Simulation summary

DFT-LDA gives the Se<sub>P</sub> defect in hexagonal RhLaP in P6<sub>3</sub>/mmc (on 1 of 8 sublattice sites) a D(E) averaged from about 0.4 eV below to about 0.4 eV above E<sub>F</sub> of 0.725 states/eV per atom.
optB88-vdW gives the neutral Ta<sub>Nb</sub> defect (site 2 of 2) in monoclinic TiNb<sub>2</sub>Ta<sub>4</sub>C<sub>7</sub> in Cm (calculated in a cell of 42 atoms) (remark: doubtful) a D(E) averaged from about 0.4 eV below to about 0.4 eV above E<sub>F</sub> of 0.343 states/eV per atom.
rMS-RPBEl gives the neutral C<sub>i</sub> defect in tetragonal Mo<sub>2</sub>NbVO<sub>10</sub> in P4mm (calculated in a cell of 28 atoms) a D(E) averaged from about 0.4 eV below to about 0.4 eV above E<sub>F</sub> of 0.207 states/eV per atom, a spin polarization around the Fermi energy of -21.62 %, a total magnetic moment per cell of 0.532 μB and a largest on-site spin moment of 0.845 μB.
N12 predicts that Rh4CuAl5 in P4/mmm has a D(E) averaged from about 0.4 eV below to about 0.4 eV above E<sub>F</sub> of 0.270 states/eV per atom.
r²SCAN+rVV10 gives Ru substituting for Fe in FeCoNi4 in P3m1 (25% Ru) a D(E) averaged from about 0.4 eV below to about 0.4 eV above E<sub>F</sub> of 1.054 states/eV per atom, a spin polarization around the Fermi energy of -68.75 %, a total magnetic moment per cell of 28.81 μB and a largest on-site spin moment of 2.892 μB.
GGA-PBEsol predicts that the neutral Pt<sub>Ta</sub> defect in tetragonal PtFeTa<sub>4</sub> in P4/mcc (calculated in a cell of 24 atoms) has a D(E) averaged from about 0.4 eV below to about 0.4 eV above E<sub>F</sub> of 0.894 states/eV per atom.
r²SCAN+D3(BJ) gives PdTe4 in P-1 a D(E) averaged from about 0.4 eV below to about 0.4 eV above E<sub>F</sub> of 0.514 states/eV per atom.
r²SCAN predicts that Ge substituting for Bi (next to 4 Bi and 8 Th) in ThBi in Imma (1 in 16) has a D(E) averaged from about 0.4 eV below to about 0.4 eV above E<sub>F</sub> of 0.893 states/eV per atom.